Calculated properties

formula & theory & remark & D(0 K) [eV] \\
\hline
gas-phase dissociation Nb(tBu)Cl4⁻ → Nb(tBu)Cl3 + Cl⁻ & ωB97M-V//ωB97X-D3(BJ) & not checked against measurements & 2.16 \\
the gas-phase dissociation MgCpCl⁻ → MgCl + Cp⁻ & ωB97M-V//ωB97X-D3(BJ) & not checked against measurements & 2.06 \\
gas-phase dissociation AlMe2(SMe)⁺ → AlMe2 + SMe⁺ (rearranged) & ωB97M-V//ωB97X-D3(BJ) & not checked against measurements & 3.30 \\
gas-phase dissociation CoCp(NMe3)⁺ → CoCp + NMe3⁺ & ωB97M-V//ωB97X-D3(BJ) & not checked against measurements & 3.54 \\